DFT results

F-passivated 2×1 Si(100) surface with each dimer atom capped by a single F, one impact of a neutral 75 eV Ar atom, along the surface normal, aimed 0.1 Å off the outermost atom (F), line of flight 0.11 Å from F located 1.5 Å above the top and 0.60 Å from Si at the top, substrate at 0 K by r2SCAN molecular dynamics (remark: one trajectory, not a mean) -> projectile–F distance of closest approach 1.13 Å, projectile–Si distance of closest approach 2.31 Å, maximum recoil energy of any Si target atom 27.56 eV, maximum recoil energy of any F target atom 39.34 eV